First-principles data

With r2SCAN meta-GGA, we obtain for Co at the Σ9 (114)[1-10] symmetric tilt grain boundary in fcc Cu (substituting for Cu 3.6 Å from the boundary plane, one solute atom per 1.08 nm²) (remark: this method missed its lab check) a ΔE_seg (bulk Cu substitutional reference, negative = exothermic segregation) of 0.00 eV.